Computed values

* ZrTiMo2Si4 (Pm): HSE06 (remark: doubtful: it includes the strain energy of another functional's geometry) formation energy -0.56 eV atom⁻¹